compound; case; method; remark; mean absolute ⁷¹Ga quadrupolar coupling constant C_Q over 24 sites where that atom is Ga [MHz]; lowest gallium-71 quadrupolar coupling magnitude C_Q across 24 sites where the atom is gallium [MHz]; upper end of the range of unsigned ⁷¹Ga quadrupole couplings C_Q at 24 such gallium sites [MHz]; 1σ dispersion of the absolute quadrupole coupling constant C_Q of gallium-71 over 24 sites occupied by gallium [MHz]; ⁷¹Ga mean absolute C_Q over 16 sites bonded to 3 O and 1 H [MHz]; ⁷¹Ga mean absolute C_Q over 8 sites bonded to 4 O and 1 H [MHz]
amorphous indium gallium oxide with an atomic In:Ga ratio of 1:5; nearest metal to an H on metal at an O vacancy holding one H (charge +1); r2SCAN; "such values missed their lab check; a learned potential made the glass; some sites aren't minima in HSE06; some sites include a lasting rearrangement of the glass"; 18.9; 7.3; 36.4; 7.3; 19.8; 17.2